First-principles data

- freestanding ZrO$_{2}$ membrane with (101) faces and 5 cation layers, derived from the tetragonal P42/nmc polymorph, indexed with a = 3.6 Å, b = 3.6 Å, c = 5.2 Å, no adsorbates: one-shot HSE06 on r2SCAN+rVV10 orbitals and geometries (remark: not checked against measurements; the k-mesh can miss a band edge) E$_{vac}$ − E$_{CBM}$(bulk) averaged over both faces 2.51 eV
- free-standing (101) slab of polar orthorhombic (Pca21) HfO$_{2}$ with 12 cation layers, c-axis polarization, per 36 Å² cell: 1 extra F⁻ on the positive side, 1 F in place of O on the negative side: r2SCAN+rVV10 (remark: not checked against measurements; the k-mesh can miss a band edge) E$_{vac}$ − E$_{CBM}$(bulk) at the positive polar face 2.16 eV, electron affinity E$_{vac}$ − E$_{C}$ (bulk E$_{C}$, surface with negative bound polarization charge) 2.57 eV
- freestanding Hf$_{0.5}$Zr$_{0.5}$O$_{2}$ membrane with (101) faces and 4 cation layers, derived from the tetragonal P42/nmc polymorph, indexing cell: 3.6 × 3.6 × 5.2 Å, cation order: alternating Hf/Zr planes, adsorbates: none: r2SCAN+rVV10 (remark: not checked against measurements; the k-mesh can miss a band edge) EA (bulk band edge, higher-vacuum-level surface) 2.84 eV, electron affinity χ of the lower-E$_{vac}$ face, referenced to the bulk conduction band minimum 2.81 eV